[AM05] La3Te4 in I-43d, Br substituting for Te, 1 in 16: density of states within about 0.4 eV of the Fermi level = 0.731 states/eV per atom
[PBEsol] Y2PtNiC in P4/mmm, neutral carbon vacancy, 30-atom simulation cell: density of states within about 0.4 eV of the Fermi level = 0.557 states/eV per atom